Simulation summary

optB88-vdW//rev-vdW-DF2 predicts that Rh(CH2CHCHCH2)Cp adsorbed on Rh(211) precovered with 11.2 H per nm² (1.78 nm² cell) (remark: the same calculation in rev-vdW-DF2 missed its lab check on clean surfaces; it binds differently on the clean surface) has a change in adsorption energy from the clean surface (positive if weaker) of 1.12 eV.
optB88-vdW//rev-vdW-DF2 gives atomic Al adsorbed on Al/Ni-terminated NiAl(110) precovered with 12.2 Al per nm² (1.64 nm² cell) (remark: the same calculation in rev-vdW-DF2 missed its lab check on clean surfaces; the surface itself rearranges; the clean surface's cell may differ in width) a change in adsorption energy from the clean surface (positive if weaker) of -0.37 eV.
optB88-vdW//rev-vdW-DF2 predicts that Zn(C2H5)2 adsorbed on Mo(110) precovered with 10.7 F per nm² (1.12 nm² cell) (remark: the same calculation in rev-vdW-DF2 missed its lab check on clean surfaces; the layer rearranges into a higher form than its reference, and a lower one may exist; an adsorbed state may be short-lived; it may split as it lands; the layer has a lower arrangement that the search missed) has a change in adsorption energy from the clean surface (positive if weaker) of 0.23 eV.
r²SCAN+rVV10//rev-vdW-DF2 predicts that atomic H adsorbed on Co/Si-terminated CoSi(100) precovered with 3.8 CO per nm² (1.56 nm² surface supercell) (remark: the same calculation in rev-vdW-DF2 missed its lab check on clean surfaces; the slab's lower magnetic state isn't used; the clean surface's cell may differ in width) has a change in adsorption energy from the clean surface (positive if weaker) of 0.03 eV.
rev-vdW-DF2 gives CO2 adsorbed on Ru(0001) with an O precoverage of 5.9 nm⁻² (1.02 nm² surface supercell) (remark: this method missed its lab check on clean surfaces; it binds differently on the clean surface) a change in adsorption energy from the clean surface (positive if weaker) of 0.18 eV.
r²SCAN+rVV10//rev-vdW-DF2 gives Co(cyclo[CCHCHCHCH]) adsorbed on Si-terminated CoSi2(111) precovered with 2.0 Co(Cp) per nm² (1.49 nm² surface supercell) (remark: the same calculation in rev-vdW-DF2 missed its lab check on clean surfaces; the clean surface's cell may differ in width) a change in adsorption energy from the clean surface (positive if weaker) of 0.40 eV.
rev-vdW-DF2 predicts that HCl adsorbed on Ir(111) precovered with 6.8 Cl per nm² (1.03 nm² cell) (remark: this method missed its lab check on clean surfaces; an adsorbed state may be short-lived; it binds differently on the clean surface) has a change in adsorption energy from the clean surface (positive if weaker) of -0.03 eV.
RPBE//rev-vdW-DF2 predicts that AlH(CH3)/Al-terminated RuAl(100) with an O precoverage of 16.7 nm⁻² (1.07 nm² surface supercell) (remark: the same calculation in rev-vdW-DF2 missed its lab check on clean surfaces; the surface itself rearranges; the layer rearranges into a lower form than its reference; an adsorbed state may be short-lived; it binds differently on the clean surface) has a change in adsorption energy from the clean surface (positive if weaker) of -2.45 eV.
RPBE//rev-vdW-DF2 predicts that HI on Al-terminated θ-CuAl2(001) with 13.7 preadsorbed O atoms per nm² (1.46 nm² surface supercell) (remark: the same calculation in rev-vdW-DF2 missed its lab check on clean surfaces; the surface itself rearranges; the layer rearranges into a lower form than its reference; an adsorbed state may be short-lived; the layer has a lower arrangement that the search missed; may include a further rebuilding of the surface; it binds differently on the clean surface) has a change in adsorption energy from the clean surface (positive if weaker) of 0.81 eV.
optB88-vdW//rev-vdW-DF2 predicts that TaBr5/Al-terminated Al3Ta(110) with an Br precoverage of 7.2 nm⁻² (1.4 nm² surface supercell) (remark: the same calculation in rev-vdW-DF2 missed its lab check on clean surfaces; the surface itself rearranges; may include a further rebuilding of the surface; it binds differently on the clean surface) has a change in adsorption energy from the clean surface (positive if weaker) of 1.71 eV.
r²SCAN+rVV10//rev-vdW-DF2 predicts that the C2 adsorbate on the Al3Sc(111) slab with mixed Al–Sc termination and a pre-existing Al adlayer of 13.8 atoms/nm² (1.16 nm² surface supercell) (remark: the same calculation in rev-vdW-DF2 missed its lab check on clean surfaces; the surface itself rearranges) has a change in adsorption energy from the clean surface (positive if weaker) of 0.52 eV.
optB88-vdW//rev-vdW-DF2 gives SiH2I on Cp-covered NiSi(111) (mixed Ni/Si termination, initially 1.9 Cp ligands per nm²) (1.54 nm² surface supercell) (remark: the same calculation in rev-vdW-DF2 missed its lab check on clean surfaces; the clean surface's cell may differ in width) a change in adsorption energy from the clean surface (positive if weaker) of -0.10 eV.